DFT results

Compound & Case & Theory & Remark & Result \\
\hline
bare Al(111) & ordered monolayer of the phosphonic acid C4H11O3P (R-PO(OH)2 → RPO3* + H2, R = butyl), 3.63 molecules per nm², 1 per cell & optB88-vdW on rev-vdW-DF2 geometries & not checked against measurements; a thicker slab binds a little more weakly & per-molecule reaction energy ΔE_r (from the uncoated surface and gaseous reactant, ΔE_r < 0 favorable) -3.79 eV \\
bare GaN(10-10) & ordered monolayer of the thiol C11H24OS (R-SH → RS* + H*, R = 11-hydroxyundecyl, H* on a surface anion), 3.04 molecules per nm², 1 per cell & rev-vdW-DF2 & not checked against measurements & per-molecule reaction energy ΔE_r (from the uncoated surface and gaseous reactant, ΔE_r < 0 favorable) -3.62 eV; ΔE_rxn per unit area (vs uncoated surface + gas, negative if exothermic) -11.0 eV/nm² \\